Computed values

BEEF-vdW run on CaSiB (space group P-6m2), compare: mixture finished: formation energy in BEEF-vdW = -0.355 eV per atom, spread of the formation energy over BEEF-vdW's ensemble = 0.090 eV per atom, spread of the energy above the mixture of its competing phases = 41 meV per atom, share of the ensemble in which it lies below the mixture of its competing phases = 1 %
HSE06 run on Ra2MoO5 (space group Pna2_1) finished: volume = 16.9 Å³ per atom
r2SCAN run on LaPdGe (space group I41md) finished: net magnetic moment = 0.00 μB per atom
r²SCAN+rVV10 run on Hf2Pd (space group I4/mmm) finished: density = 13.47 g/cm³, energy above competing phases = -62 meV/atom, cohesive energy = 6.46 eV/atom, states at Fermi level = 0.56 per eV per atom
r2SCAN run on SrBeO2 (space group Cmce) finished: hole mass in the heaviest direction = 25.95 mₑ, holes' distance to the next band at their edge = 0.15 eV, electrons' least distance to the next band, among the states near their edge = 0.47 eV, holes' least distance to the next band, among the states near their edge = 0.06 eV, distance from the electrons' edge to the other spin's = 0.00 eV, distance from the holes' edge to the other spin's = 0.00 eV
r2SCAN run on Ba2NdAlO5 (space group P2_1) (remark: 4f moments left out) finished: net magnetic moment = 0.00 μB per atom
PBEsol run on La4AsP3 (space group Pm-3m) finished: density = 5.53 g/cm³, states at Fermi level = 0.08 per eV per atom
r2SCAN run on NaBiTe2 (space group R-3m), element: Na finished: lowest frequency by r2SCAN among the optical phonons at the zone's centre and the waves that double the cell = 26 cm⁻¹